{"formula": "monoclinic As2Te3 (001)/monoclinic V2O5 (001) interface", "xc": "r2SCAN+rVV10", "separation work [J/m^2]": 0.349, "minimum distance across the interface d_min [Å]": 2.53, "interfacial dipole shift [eV]": -2.29}